Simulation summary

Compound	Space group	Theory	Result
RbAuTe	Pmma	r²SCAN+rVV10	calculated minimum vertical gap between the valence and conduction bands 1.17 eV; calculated SOC-corrected band gap 1.03 eV
BaAu2Al2	I4/mmm	r2SCAN	avg. Bader vol. (Ba) 26.4 Å^3; avg. Bader vol. (Au) 35.4 Å^3; avg. Bader vol. (Al) 10.0 Å^3